- iron tetraboride (#137), (100) face, no spin: DFT-r2SCAN (remark: may be polar) surface energy 2.99 J m-2
- orthorhombic ZnSnN2 (Pna21), temperature: 300: r2SCAN+rVV10 c-axis κ_lat at 300 K from first-principles Boltzmann transport (r²SCAN) 49.39 W/(m K), isotope effect P = κ_pure/κ_nat − 1 on the lattice thermal conductivity at 300 K in vdW-corrected r2SCAN 17.9 %
- Ta2ZrB6 (#191), (10-13) face: DFT-r2SCAN vacuum work function 4.32 eV
- Sc2TaB6 (P6/mmm), (30-32) surface: DFT-r2SCAN surface energy 3.14 J m-2